Simulation summary

Formula & Space group & System & Theory & Remark & Result & measured \\
\hline
cubic perovskite KMnF3 & - & -2% biaxial strain in the (001) plane & BLYP & - & net magnetization 0.00 Bohr magnetons per atom & - \\
Sb & No. 229 & - & r2SCAN & - & mean density of states in a window of roughly ±0.2 eV centred on E_F 0.589 states/eV per atom; Fermi-surface average of v_F 14.82 10⁵ m/s; Hill shear modulus 26.59 GPa; VRH-averaged elastic modulus E 70.18 GPa; C11 97.53 GPa; C12 48.65 GPa & Sb (R-3m): shear modulus 20.6 GPa, Young's modulus 77.9 GPa (as-cast) \\
HfZrO4 & No. 115 & +4.5% shear strain between [001] and [110] & PBEsol & - & calculated VBM–CBM gap 4.22 eV & - \\
MnFe2 & P-3m1 & -4.5% biaxial strain in the (0001) plane & MEAM (force field) & without LO-TO splitting & maximum zone-center phonon frequency (no LO-TO splitting) 223 cm^-1 & - \\
wurtzite AlN & No. 186 & - & LDA & doubtful: it includes the strain energy of another functional's geometry & relative total energy (P-6m2 phase taken as zero) -509.7 meV per atom & - \\
Hf2ZrSSe5 & No. 156 & -1.6% biaxial strain in the (0001) plane & vdW-DF-C09 & - & average volume per atom 23.6 Å3/atom & - \\
AlCu & No. 187 & - & LDA & - & mean density of states in a window of roughly ±0.2 eV centred on E_F 0.241 states/eV per atom; Fermi-surface average of v_F 8.512 10⁵ m/s & - \\
Zr2WSnSe8 & - & isolated sheet & PBE & - & work function φ 5.13 eV & - \\